Calculated properties

formula  theory  remark  result
I4/mmm titanium trialuminide (112)/R$\bar{3}$c tellurium trioxide (01$\bar{1}$2) interface  r2SCAN+rVV10 with HSE06 band edges  this method failed a lab check: a barrier's change between two metals on one substrate  Schottky barrier height for electrons -0.255 eV; Schottky barrier height for holes 3.40 eV
interface between molybdenum (110) and zirconia (001) (baddeleyite type)  r2SCAN+rVV10 with HSE06 band edges  -  Schottky barrier height for electrons 1.27 eV
interface between cobalt (0001) and titanium dioxide (110) (brookite type)  r2SCAN+rVV10 with HSE06 band edges  -  Schottky barrier height for electrons 0.441 eV
Fm$\bar{3}$m Co$_2$FeGa (111)/P6$_3$/mmc boron nitride (0001) interface  r2SCAN+rVV10 with HSE06 band edges  this method failed a lab check: a barrier's change between two metals on one substrate  Schottky barrier height for electrons 1.96 eV; Schottky barrier height for holes 3.56 eV